First-principles data

formula	symmetry	system	method	RPBE molecular adsorption energy of CO2 [eV]
(10-14)-oriented NdZnGe surface	No. 194	-	RPBE	-1.31
(101)-oriented Y2GaAs surface	No. 63	-	RPBE	-1.32
Ca2CdAs2	Cm	(010) surface	RPBE	-1.91
(10-10)-oriented Rb3Mo15Se17 surface	No. 176	-	RPBE	-0.11